[PBEsol] tetragonal SrTiO3 (I4/mcm), neutral Ti vacancy, 40-atom cell: average outward displacement of the defect's nearest neighbors = 0.092 Å, max. displacement of host atoms = 0.170 Å
[PBE] MgCd2Zn3O6 (C222, orthorhombic), Mg_Zn^{0} defect (site 2 of 2), 24-atom cell: average outward displacement of the defect's nearest neighbors = -0.015 Å, max. displacement of host atoms = 0.017 Å
[PBEsol] CdHgTe2 (R3m, rhombohedral), V_Hg^{0} defect, 28-atom cell: average outward displacement of the defect's nearest neighbors = -0.292 Å, max. displacement of host atoms = 0.296 Å
[PBEsol] B1 ZrN, V_Zr^{0} defect, 32-atom cell: average outward displacement of the defect's nearest neighbors = 0.061 Å, max. displacement of host atoms = 0.061 Å
[LDA] Ge5Si2C (P3m1, trigonal), Ge_C^{0} defect, under -0.5% of biaxial strain in the (0001) plane (on the ordered crystal's own axes), 32-atom cell: average outward displacement of the defect's nearest neighbors = 0.338 Å, max. displacement of host atoms = 0.338 Å
[PBEsol] In3GaP4 (R3m, rhombohedral), V_Ga^{0} defect, 32-atom cell: average outward displacement of the defect's nearest neighbors = -0.119 Å, max. displacement of host atoms = 0.544 Å
[PBEsol] TaWMo2 (Fm-3m, cubic), Mo_Ta^{0} defect, 32-atom cell: average outward displacement of the defect's nearest neighbors = -0.020 Å, max. displacement of host atoms = 0.020 Å
[PBEsol] B2 IrAl (Pm-3m, cubic), V_Al^{0} defect, 32-atom cell: average outward displacement of the defect's nearest neighbors = 0.010 Å, max. displacement of host atoms = 0.061 Å